- the reaction Ta(NH2)Br5* → Ta(NH)Br5* + H* on N-terminated ε-TaN(10-11): harmonic transition-state theory on r²SCAN+rVV10//rev-vdW-DF2 (remark: the same calculation in rev-vdW-DF2 missed its lab check on barriers; a lower path, on which other bonds change too, may exist; the barrier may be far too high, as the path may not begin at the reactant's lowest pose) lg(k_fwd/s⁻¹) at 200 °C 3.5, lg(k_fwd/s⁻¹) at 300 °C 4.9, lg(k_fwd/s⁻¹) at 400 °C 5.8, log10 of the reverse reaction rate per site in s⁻¹ at unit coverages and 300 °C -7.2